Calculated properties

formula  symmetry  case  functional  ²⁷Al quadrupolar coupling constant [MHz]  net spin within the atom's Voronoi cell [electrons]
wurtzite AlN  P63mc  C on N's site next to O on N's site, charge +1, spin 1/2, about C1 symmetry, nucleus: Al with 3 N at 1.86 to 1.89 Å and 1 C at 2.04 Å, 2.04 Å from the atom with the most spin  PBEsol on HSE06 geometries  9.07  0.074